Computed values

Ag1 Br4 Hg1 K1 (P21/m)
functional: r2SCAN+rVV10
per-atom electron population of the occupied Br(4p) states: 5.6
barycentre of the filled part of the Br 4p band referenced to the valence band edge Ev: -1.86 eV

Ge1 Mg2 P2 Rh5 (P4/mbm)
functional: r²SCAN
mean net atomic charge of Mg from Bader analysis: 1.66 e
mean net atomic charge of Rh from Bader analysis: -0.56 e
mean net atomic charge of Ge from Bader analysis: 0.14 e
mean net atomic charge of P from Bader analysis: -0.33 e

Pd2 Si4 Y3 (C2/m)
functional: r²SCAN
remark: metallic, and in good metals electrons carry most of the heat
bulk-to-shear modulus ratio: 2.00
longitudinal acoustic velocity: 5.69 km/s
transverse wave speed cT: 3.12 km/s
average sound speed v_avg: 3.47 km/s
Debye temperature: 383 K
κ_min: 0.91 W/(m·K)

MgIr2Zn6 (R-3m)
functional: r²SCAN
formation enthalpy: -0.22 eV per atom

Zn3Al2 (R-3m)
functional: r²SCAN
ε2^inter(0.5 eV): 104
ε2^inter(0.75 eV): 120
ε2^inter(1 eV): 74
ε2^inter(1.25 eV): 44
ε2^inter(1.5 eV): 28
ε2^inter(2 eV): 24

PdTcI6 (C2/m)
functional: HSE06
theoretical VBM–CBM gap: 0.98 eV

B4 Cr1 La1 (Pbam)
functional: r²SCAN
per-atom electron population of the occupied B(2p) states: 2.5
occupied B 2p band centre relative to EF: -4.00 eV

δ-Ti3Hg (Pm-3m)
functional: r²SCAN
ħω_p: 3.12 eV
root-mean-square Fermi velocity: 3.38 ×10⁵ m/s
ρλ: 18.6 ×10⁻¹⁶ Ω m²
spin polarization of the current: 44 %

La2NiAs (Cmcm)
functional: r2SCAN+rVV10
mean net atomic charge of La from Bader analysis: 1.42 e
mean net atomic charge of Ni from Bader analysis: -1.10 e
mean net atomic charge of As from Bader analysis: -1.75 e

Hg2 Rh1 (P4/mmm)
functional: r²SCAN
formation enthalpy: -0.05 eV per atom
observed: formation enthalpy = -13.6 kcal/mol (vapour pressure)

MgPtAg2 (P4/mmm)
functional: r²SCAN
CIE L*: 81
a* coordinate in CIELAB color space: 7
b* (CIELAB color): 4
C*: 8

Na2O2·8H2O (C2/c)
functional: HSE06
theoretical min. direct gap: 5.63 eV
theoretical Eg^SOC: 5.61 eV

ordered Hf0.625Zr0.375 (Pmm2)
functional: r²SCAN
distance between nearest hafnium atoms: 3.13 Å
Hf–Zr nearest-neighbor distance: 3.15 Å
distance between nearest zirconium atoms: 3.16 Å

Nb1 W8 (I4/mmm)
functional: r²SCAN
C_abs/V of a small sphere in water (400–700 nm): 11 μm²/μm³
C_abs/V of a small sphere in water (700–1350 nm): 4.7 μm²/μm³

Cu2 Pd1 Pt1 (P4/mmm)
functional: r²SCAN
real part of the dielectric function at 633 nm: -7.6
imaginary part of the relative permittivity at 633 nm: 21

Mn3CrSe8 (R-3m)
functional: r2SCAN+rVV10
mean Bader basin volume V_Bader of Mn: 10.1 Å³
mean Bader basin volume V_Bader of Cr: 10.2 Å³
mean Bader basin volume V_Bader of Se: 27.0 Å³

Al(OH)2At·2H2O (C2/c)
functional: r2SCAN shifted to the HSE06 gap with spin–orbit coupling
long-wavelength index of refraction: 1.74
ε_inf: 3.01
refractive index at 589 nm: 1.78
birefringence Δn at long wavelengths: 0.066
birefringence at 589 nm: 0.070
νd: 24

In3GaBi (P21/m)
functional: r2SCAN+rVV10
rigidity modulus: 7.1 GPa
modulus of elasticity: 20.1 GPa
transverse contraction ratio: 0.41
mass per unit volume: 7.80 g/cm3
bulk modulus −V(∂P/∂V): 38.3 GPa
AU: 14

ScRh4ZnIn2 (P4/mmm)
functional: r²SCAN
incompressibility: 173 GPa

Sr2In3Sn2 (C2/m)
functional: r²SCAN
mean net atomic charge of Sr from Bader analysis: 1.35 e
mean net atomic charge of In from Bader analysis: -0.35 e
mean net atomic charge of Sn from Bader analysis: -0.83 e

MgAu7 (I4/mmm)
functional: r²SCAN
unscreened Drude ħω_p: 7.29 eV
lowest principal unscreened plasma frequency: 6.66 eV
plasmonic figure of merit −ε′/ε″ at 633 nm: 3.2
percentage of solar radiation absorbed by an opaque slab: 22 %
T_lum (film thickness 10 nm): 54 %
hyperbolic window width: 0.00 eV

C15H12ClN3O5 (P21)
functional: r2SCAN+rVV10
theoretical VBM–CBM gap: 1.68 eV

Au5 Ca8 Pd1 (I-4)
functional: r²SCAN
formation enthalpy: -0.72 eV per atom

Ca6IrZn (Amm2), 193Ir Mössbauer spectrum
functional: r²SCAN
isomer shift (IS) at the Ir site relative to Ir metal: 2.13 mm/s

Bi1 K2 Rb1 Se3 (P213)
functional: r2SCAN+rVV10
mean net atomic charge of Rb from Bader analysis: 0.80 e
mean net atomic charge of K from Bader analysis: 0.79 e
mean net atomic charge of Bi from Bader analysis: 0.86 e
mean net atomic charge of Se from Bader analysis: -1.08 e

In1 Nb1 Ta2 (P4/mmm)
functional: r²SCAN
cell volume per atom: 18.5 Å³/atom

Ag4 Ga2 In2 Mg3 (P-3m1)
functional: r²SCAN
Ag–Ga nearest-neighbor distance: 2.64 Å
Ag–In nearest-neighbor distance: 2.79 Å
Mg–Ag nearest-neighbor distance: 2.87 Å

La2 O8 Ti2 Zn1 (P-4m2)
functional: r²SCAN
principal component of the electric field gradient at the lanthanum site: -12.5 ×10²¹ V/m²
EFG asymmetry parameter η at the La site: 0.31
magnitude of the La quadrupole coupling constant: 62.2 MHz
highest ν_NQR(La): 13.2 MHz
principal component of the electric field gradient at the zinc site: 7.75 ×10²¹ V/m²
EFG asymmetry parameter η at the Zn site: 0.00

As2 N1 Rh2 Sr2 (C2/m)
functional: r²SCAN
cell volume per atom: 19.9 Å³/atom

Co2 Ir1 Ni1 Se8 (P2/m)
functional: r²SCAN
DOS(EF) (with SOC): 0.23 per eV per atom

Ag2 Se1 (Cmcm)
functional: r²SCAN
Ag–Se nearest-neighbor distance: 2.80 Å
distance between nearest silver atoms: 2.92 Å

Ag1 Ga2 Sr2 (Amm2)
functional: r²SCAN
reflectance at 450 nm: 44 %
reflectance at 550 nm: 44 %
reflectance at 633 nm: 58 %
reflectance at 650 nm: 59 %